{"formula": "La1 Mg2 Zn4", "sg": "I4/mmm", "case": "neutral V_La center, 28-atom supercell, elemental reference states", "xc": "DFT-HSE06", "remark": "doubtful: it includes the strain energy of another functional's geometry", "formation energy [eV]": 1.8}
{"formula": "Au13 Cu2", "sg": "P1̄", "case": "Zn_Au center (site 6 of 7), 1/26 substitution", "xc": "SG4", "DOS within ~0.4 eV of E_F [states/eV per atom]": 0.295}
{"formula": "Ca1 Te3 Y2", "sg": "Immm", "case": "(0 1 0) slab, 12.2 Å slab", "xc": "DFT-PBEsol", "DOS within ~0.2 eV of E_F [states/eV per atom]": 0.520}
{"formula": "ThCl4", "sg": "I41/a", "case": "(101) surface, 11.5 Å film", "xc": "DFT-HSE06", "calculated E_g [eV]": 5.6}
{"formula": "Sc3Mn2PdGe3", "sg": "Amm2", "xc": "DFT-PBEsol", "remark": "not the ground state", "DOS within ~0.4 eV of E_F [states/eV per atom]": 0.726, "degree of spin polarisation around E_F [%]": -25.26, "highest spin moment of any atom [μB]": 2.207}
{"formula": "CaTi2Ir2", "sg": "I4/mmm", "case": "neutral Ca-on-Ti antisite, 25-atom cell", "xc": "DFT-r2SCAN", "DOS within ~0.4 eV of E_F [states/eV per atom]": 0.661}
{"formula": "Al1 B1 In1 P3", "sg": "Pmn2₁", "case": "(1 1 0) slab, 10.5 Å slab", "xc": "r2SCAN+SOC", "ionization potential (IP) [eV]": 5.1}
{"formula": "Cu1 O5 Ru1 Sr1", "sg": "C2/c", "case": "neutral Ru_Cu center, cell size N_atoms = 32", "xc": "r2SCAN+SOC", "DOS within ~0.4 eV of E_F [states/eV per atom]": 0.639}